{"compound": "tetragonal AuPd₂V", "space_group": "P4/mmm", "method": "r²SCAN", "density [g/cc]": 12.66, "⟨dNN⟩ [Å]": 2.678, "unit-cell parameter a [Å]": 2.764, "c-axis lattice parameter [Å]": 7.907, "mean Au-site bond distance (CN = 12) [Å]": 2.866}
{"compound": "orthorhombic AsN₃Nb₂Ta₂", "space_group": "Pmm2", "method": "HSE06", "theoretical VBM–CBM gap [eV]": 0.40}
{"compound": "rhombohedral Cd₅SSe₅Zn", "space_group": "R3", "method": "WC", "formation energy from the elements [eV atom⁻¹]": -0.55}
{"compound": "tetragonal CuNiSn₄", "space_group": "P4/mmm", "method": "LDA", "remark": "without LO-TO splitting", "maximum zone-center phonon frequency (no LO-TO splitting) [1/cm]": 177}
{"compound": "ZrTiAg", "space_group": "I4mm", "system": "-2% uniaxial strain along [100]", "method": "PET-OMat-S (machine-learned potential)", "remark": "without LO-TO splitting", "maximum zone-center phonon frequency (no LO-TO splitting) [1/cm]": 246}
{"compound": "Y2CuIn", "space_group": "Fm-3m", "method": "PBEsol", "density of states within about 0.2 eV of the Fermi energy [states/eV per atom]": 0.879, "⟨vF⟩ [10⁵ m/s]": 2.176, "VRH shear modulus G [GPa]": 29.68, "Hill Young's modulus EH [GPa]": 77.95, "elastic constant C11 [GPa]": 96.76, "elastic constant C12 [GPa]": 55.92}
{"compound": "rhombohedral ordered In₀.₅Ga₀.₅P₀.₅As₀.₅", "space_group": "R3m", "method": "r²SCAN", "cell volume per atom [Å3/atom]": 24.3}
{"compound": "monoclinic Al₂InP₂Sb", "space_group": "Cm", "method": "PET-OMAD-S (machine-learned potential)", "remark": "without LO-TO splitting", "maximum zone-center phonon frequency (no LO-TO splitting) [1/cm]": 429}